With PBE, we obtain for PtZn4SeTe4 [P4mm] (remark: doubtful) a density of states within about 0.2 eV of the Fermi level of 0.363 states/eV per atom.